stibnite Sb<sub>2</sub>S<sub>3</sub> in #62, Zn<sub>i</sub> | r2SCAN+rVV10 | Bader charge of the Zn atom (defect charge +2): 0.96 e | Bader charge of the Zn atom (defect charge 0): 0.75 e